crystal, space group, case, functional, remark, result
Tl3TeBr, C2/m, (100) in-plane biaxial strain of -1.5%, r2SCAN, without LO-TO splitting, highest phonon wavenumber at q = 0 (without LO–TO splitting) 105 cm-1
Ca7Be, P-6m2, -, PBEsol, -, density of states within about 0.4 eV of the Fermi energy 1.200 states/eV per atom; highest zone-center phonon frequency of the computed cell 192.6 cm-1
BaCaPd2Al4, Amm2, -, HSE06, -, ΔE_f -0.68 eV/atom
Ti3TaIn2, P4/mmm, 10 GPa, r2SCAN, without LO-TO splitting, highest phonon wavenumber at q = 0 (without LO–TO splitting) 274 cm-1
TiAg2In4, P4/mmm, -, PBEsol, -, calculated electronic band gap 0.00 eV
CrIn2SbO8, Cmmm, in the MoIn2SbO8 lattice, SevenNet-0 (machine-learned potential), -, lowest Γ-point phonon frequency excluding acoustic modes (imaginary reported as negative) 25.58 cm-1
Bi3S3O2, I4/mmm, +1.6% biaxial strain in the (001) plane, r2SCAN+D3(BJ), without LO-TO splitting, highest phonon wavenumber at q = 0 (without LO–TO splitting) 526 cm-1
NbCo4Ga, F-43m, -, HSE06, -, density of states within about 0.2 eV of the Fermi energy 0.556 states/eV per atom; VRH shear modulus G 89.71 GPa; isotropic Young's modulus in the Voigt–Reuss–Hill (VRH) scheme 239.7 GPa; elastic constant C11 349.6 GPa; elastic constant C12 191.0 GPa; elastic constant C44 97.41 GPa
TaTi3Au2, Amm2, -, PBEsol, -, lowest Γ-point phonon frequency excluding acoustic modes (imaginary reported as negative) 63.78 cm-1
GaAlB3N5, R3m, -, LDA, -, direction-averaged hole mass m_h (harmonic mean) 0.981 mₑ
SnGe3O8, R-3, -, rigid-ion Morse (force field), -, average volume per atom 9.5 A^3/atom
ZnNi2Ga, P4/mmm, -, PBEsol, -, Debye temperature Θ_D from the average sound velocity 387.6 K
orthorhombic perovskite bismuth indate, Pna21, "biaxially strained by +1.5% in the (010) plane, cell otherwise fixed", rev-vdW-DF2, -, calculated electronic band gap 2.95 eV
MoTiSe2Te2, P2/m, on the lattice of HfTiSe2Te2, HSE06, -, calculated electronic band gap 0.00 eV
Sn3Ge8Si, P3m1, -, r2SCAN, -, lowest Γ-point phonon frequency excluding acoustic modes (imaginary reported as negative) 34.96 cm-1
LiCdAlTe3, Cm, -, PBEsol, -, Debye temperature Θ_D from the average sound velocity 173.5 K